LaSI (lanthanum sulfide iodide) (space group R-3m) | derived from a calculation of effective masses (r2SCAN on HSE06+D3's structure, without spin-orbit coupling) | mean intralayer effective mass of holes with the r²SCAN functional: 1.21 m0
ScSeBr (space group Cmcm) | derived from a calculation of effective masses (r2SCAN on HSE06+D3's structure, without spin-orbit coupling) | mean intralayer effective mass of holes with the r²SCAN functional: 0.38 m0
BiSI (bismuth sulfoiodide) (space group P3m1) | derived from a calculation of effective masses (r2SCAN on HSE06+D3's structure, without spin-orbit coupling) | mean intralayer effective mass of holes with the r²SCAN functional: 0.77 m0
alpha-hafnium nitride iodide | derived from a calculation of effective masses (r2SCAN on HSE06+D3's structure, without spin-orbit coupling) | mean intralayer effective mass of holes with the r²SCAN functional: 0.31 m0